Simulation summary

Within PBE0-D3(BJ)/SMD//B3LYP-D4, the aqueous oxidation of the Si-Ge bond of Si(GeH3)2(OH)-GeH3 (a cluster model of SiGe) by peracetic acid (3 further explicit waters, etchant at 1 mol/L, multistep oxidation) (remark: this method missed its lab check) is found to have a free energy of the pre-reaction complex with respect to the isolated reactants at 25 °C of 16.2 kJ/mol, a free energy of activation from the separated reactants to the first transition state at 25 °C (Si–O bond formation with 2 hydrogen transfers) of 77.2 kJ/mol, a ΔG(INT) vs. separated reactants (adduct, 25 °C) of 73.6 kJ/mol, a ΔG(isolated reactants → TS2) at 25 °C (Ge-O forms while Si-Ge and O-O break in TS2) of 78.7 kJ/mol and a G(product complex) − G(separated reactants) at 25 °C of -418.4 kJ/mol.